Computed values

| Crystal | Space group | Case | Functional | Remark | Result |
|---|---|---|---|---|---|
| Pd3AuBi2Sb6 | R-3 | (0001) surface, 11.1 Å film | HSE06 | - | theoretical bandgap energy 0.00 eV |
| ScZrIrAg | #216 | - | PBEsol | - | elastic modulus C44 49.82 GPa; Voigt-Reuss-Hill Poisson ratio ν_VRH 0.390; polycrystalline P-wave velocity 4.423 km/s; polycrystalline transverse sound velocity 1.878 km/s; Debye temperature Θ_D from the average sound velocity 241.4 K |
| BaNiSe2O8 | #148 | - | PBEsol+DMFT | - | largest long-lived d-shell local moment in the paramagnetic state 1.868 μB; largest instantaneous d-shell magnetic moment 1.906 μB |
| Pt3Ni5 | R3m | - | PBEsol | - | magnetization M 0.53 μB/atom |
| HfPd9Sn2 | #123 | Zn atom occupying a Sn lattice site (Zn_Sn), substitution level 1/4 | PBEsol | - | electronic density of states near the Fermi level (within about 0.4 eV) 0.470 states/eV per atom |
| Cd3Hg2SeTe4(100) surface | #44 | 4.6 Å thick film | HSE06 | - | theoretical bandgap energy 2.19 eV |
| TlGaO2(010) surface | #46 | 4.0 Å thick film | GW (G0W0 from PBEsol) | - | theoretical bandgap energy 4.57 eV |
| Sc3PdCu8 | #156 | neutral Pd-on-Cu antisite defect (Pd_Cu) (site 1 of 4), 36-atom supercell, referenced to the pure elements | r2SCAN | - | formation energy E_f -0.83 eV |
| Nb6PtAl | #200 | Ga atom occupying an Al lattice site (Ga_Al), substitution level 1/4 | r2SCAN | - | lattice constant a 5.173 Å; ⟨d⟩ from the doped site to its 12 NNs 2.901 Å; volume change per atom -0.130 % |
| Y2Pt6Si(110) surface | #12 | 9.5 Å thick film | vdW-DF3-opt1 | - | vacuum work function 4.08 eV |
| Tl2RuCl2Br4(001) surface | #12 | 5.8 Å thick film | BLYP+SOC | doubtful: it includes the strain energy of another functional's geometry | specific surface energy -0.01 J m-2 |
| BaMg2(10-10) surface | #194 | 5.7 Å thick film | r2SCAN | - | electronic density of states near the Fermi level (within about 0.2 eV) 0.949 states/eV per atom |
| MgScPd5Pt | #24 | - | MS1 | doubtful: it includes the strain energy of another functional's geometry | E_form -0.72 eV per atom |
| FrNa2SbS4(100) surface | #121 | 7.3 Å thick film | r²SCAN+rVV10 | - | ionization energy 6.14 eV |
| Sc3NiAu2 | #123 | Cd atom occupying an Au lattice site (Cd_Au), substitution level 1/8 | r²SCAN+SOC | - | electronic density of states near the Fermi level (within about 0.4 eV) 0.689 states/eV per atom |
| SrNiCu2(10-10) surface | #166 | 7.1 Å thick film | r2SCAN | - | vacuum work function 3.55 eV |
| Sc2CrH6 | #225 | Mo atom occupying a Cr lattice site (Mo_Cr), substitution level 1/4 | MS0 | - | substitution energy E_sub 0.45 eV |
| gray antimony (Sb) | - | Fe on a lattice site (Fe_Sb), substitution level 1/32 | MN12-SX | - | electronic density of states near the Fermi level (within about 0.4 eV) 0.161 states/eV per atom |
| HfSnGe2O8 | #12 | N atom occupying an O lattice site (N_O) (next to 1 Ge, 1 Hf and 1 Sn), substitution level 1/24 | PBEsol | - | net spin magnetisation per cell 1 μB; largest atomic spin magnetic moment 0.591 μB |
| 3C-SiC | F-43m | Cu substituting for Si, 1 in 27 | r²SCAN+D3(BJ) | doubtful | net spin magnetisation per cell 1.074 μB; largest atomic spin magnetic moment 0.211 μB |
| LaTlSSe | R3m | (11-20) surface, 6.4 Å film | HSE06 | - | ionization energy 4.60 eV |
| HfZrTiIn | #47 | - | PET-OMat-S (machine-learned potential) | - | cell volume per atom 20.8 A^3/atom |
| fergusonite yttrium niobate | - | Ni atom occupying a Nb lattice site (Ni_Nb), substitution level 1/4 | r2SCAN | - | substitution energy E_sub 10.60 eV |
| ScNi2Al2 | P4/nmm | (100) surface, 3.8 Å film | PBEsol | - | vacuum work function 3.94 eV |
| TiTa5Al2C4 | P-3m1 | Zr substituting for Ta (site 2 of 3), 1 in 20 | HSE06 | - | substitution energy E_sub -0.19 eV |
| NpSbSe | #129 | - | HSE06 | - | largest atomic spin magnetic moment 3.688 μB |
| BaMgAgGa | R3m | - | PET-OMat-S (machine-learned potential) | - | E_form -0.25 eV per atom |
| Rh2Co3(10-11) surface | #166 | 6.7 Å thick film | PBEsol | - | electronic density of states near the Fermi level (within about 0.2 eV) 1.524 states/eV per atom; spin polarization around the Fermi energy -30.80 %; largest atomic spin magnetic moment 1.913 μB |
| RhSn2 | #225 | Al atom occupying a Sn lattice site (Al_Sn), substitution level 1/16 | OFR2 | doubtful: it includes the strain energy of another functional's geometry | substitution energy E_sub -0.23 eV |
| BaIrPdIn2(100) surface | #129 | 9.3 Å thick film | r2SCAN | - | vacuum work function 3.59 eV |
| HfPdAgAl(110) surface | #216 | 11.4 Å thick film | rev-vdW-DF2 | - | vacuum work function 4.35 eV |
| Ti2RuSi2(100) surface | #127 | 12.3 Å thick film | r2SCAN | - | mean NN distance 2.464 Å; separation of the film's two opposite outermost atomic planes 11.22 Å; smallest interatomic separation 2.380 Å |